When the (112) surface of CuAu-ordered InAlAs2 (P-4m2) is calculated with DFT (r2SCAN), the ionization energy is 5.39 eV.

When the (021) surface of Ca3MgSe4 (Cmmm) is calculated with r2SCAN+rVV10, the ionization energy is 5.11 eV.

We ran DFT (r2SCAN) on the (101) face of orthorhombic strontium magnesium oxide (SrMgO$_{2}$) (Pnma) and found that its ionization energy is 4.04 eV.

When the (110) face of tetragonal potassium zinc tin telluride (K$_{2}$ZnSnTe$_{4}$) (I-42m) is calculated with DFT (r2SCAN), the ionization energy is 3.45 eV.

When the monoclinic ZrSrGeO$_{5}$ (100) surface (C2/c) is calculated with DFT (r2SCAN), the ionization energy is 6.39 eV.

When the (10-10) surface of SrZnOS (P63mc) is calculated with DFT (r2SCAN), the ionization energy is 5.24 eV.

We ran r2SCAN+rVV10 on the (210) surface of MgIn2S4 (P4122) and found that its ionization energy is 6.17 eV.

When the tetragonal Zn$_{5}$TeSe$_{4}$ (120) surface (I-4) is calculated with DFT-LDA, the ionization energy is 5.67 eV.

When the (100) face of monoclinic silver gold chloride (AgAuCl$_{4}$) (C2/c) is calculated with r2SCAN+D4, the ionization energy is 7.01 eV.

We ran DFT (r2SCAN) on the (102) surface of PrZnSbO (P4/nmm) (remark: 4f levels left out) and found that its ionization energy is 3.53 eV.

We ran DFT (r2SCAN) on the monoclinic In$_{3}$SiCN$_{3}$ (010) surface (Pm) and found that its ionization energy is 4.28 eV.

When the triclinic SrMo$_{2}$O$_{11}$Se$_{2}$ (100) surface (P-1) is calculated with r2SCAN+rVV10, the ionization energy is 7.65 eV.

When the (011) surface of BaTbAgTe3 (Cmcm) is calculated with DFT (r2SCAN) (remark: 4f levels left out), the ionization energy is 4.96 eV.

We ran DFT (r2SCAN) on the cubic Si$_{3}$As$_{4}$ (100) surface (P-43m) and found that its ionization energy is 5.14 eV.

We ran r2SCAN+rVV10 on the (001) surface of Hg3BeS4 (I-42m) and found that its ionization energy is 5.81 eV.

We ran DFT (r2SCAN) on the (100) surface of AgGa5O8 (F-43m) and found that its ionization energy is 5.25 eV.